Calculated properties

binary-encounter-Bethe (BEB) theory on G0W0 levels//ωB97X-D3(BJ) predicts that gaseous InFCl2 (name: dichlorofluoroindium) (remark: not checked against measurements) has a total ionisation cross section σ_ion for 200 eV electrons of 9.27 Å², a total ionisation cross section σ_ion for 500 eV electrons of 5.73 Å² and a total ionisation cross section σ_ion for 1000 eV electrons of 3.56 Å².
binary-encounter-Bethe (BEB) theory on G0W0 levels//ωB97X-D3(BJ) predicts that gaseous TaOF3 (name: trifluorooxotantalum) (remark: not checked against measurements) has a total ionisation cross section σ_ion for 200 eV electrons of 7.93 Å², a total ionisation cross section σ_ion for 500 eV electrons of 5.20 Å² and a total ionisation cross section σ_ion for 1000 eV electrons of 3.30 Å².
binary-encounter-Bethe (BEB) theory on G0W0 levels//ωB97X-D3(BJ) gives gaseous ClO2F (name: fluorodioxochlorine) (remark: not checked against measurements) a total ionisation cross section σ_ion for 200 eV electrons of 5.96 Å², a total ionisation cross section σ_ion for 500 eV electrons of 3.83 Å² and a total ionisation cross section σ_ion for 1000 eV electrons of 2.41 Å².
binary-encounter-Bethe (BEB) theory on G0W0 levels//ωB97X-D3(BJ) predicts that gaseous B(CF3)Cl2 (name: dichloro(trifluoromethyl)borane) (remark: not checked against measurements) has a total ionisation cross section σ_ion for 200 eV electrons of 10.5 Å², a total ionisation cross section σ_ion for 500 eV electrons of 6.56 Å² and a total ionisation cross section σ_ion for 1000 eV electrons of 4.08 Å².
binary-encounter-Bethe (BEB) theory on G0W0 levels//ωB97X-D3(BJ) predicts that gaseous AlF3(thf) (name: trifluoro(tetrahydrofuran)aluminium) (remark: not checked against measurements) has a total ionisation cross section σ_ion for 200 eV electrons of 14.4 Å², a total ionisation cross section σ_ion for 500 eV electrons of 8.99 Å² and a total ionisation cross section σ_ion for 1000 eV electrons of 5.59 Å².
binary-encounter-Bethe (BEB) theory on G0W0 levels//ωB97X-D3(BJ) gives gaseous C2H6 (name: ethane) (remark: not checked against measurements) a total ionisation cross section σ_ion for 200 eV electrons of 4.84 Å², a total ionisation cross section σ_ion for 500 eV electrons of 2.81 Å² and a total ionisation cross section σ_ion for 1000 eV electrons of 1.70 Å².
binary-encounter-Bethe (BEB) theory on G0W0 levels//ωB97X-D3(BJ) gives gaseous CO2 (name: carbon dioxide) (remark: not checked against measurements) a total ionisation cross section σ_ion for 200 eV electrons of 3.65 Å², a total ionisation cross section σ_ion for 500 eV electrons of 2.33 Å² and a total ionisation cross section σ_ion for 1000 eV electrons of 1.47 Å².